First-principles data

* wurtzite SiGe [P63mc]: DFT (PBEsol) reciprocal of the direction-averaged inverse hole effective mass 0.171 mₑ, Voigt–Reuss–Hill shear modulus 57.24 GPa, Hill-averaged Young's modulus 139.1 GPa, stiffness matrix element C11 167.8 GPa, stiffness matrix element C12 45.42 GPa
* CSi3 [R3m], -1.2% equibiaxial strain in (0001): MACE-MPA-0 (machine-learned potential) elastic strain energy 1.245 meV per atom, average in-plane stress (tensile positive) -1.072 GPa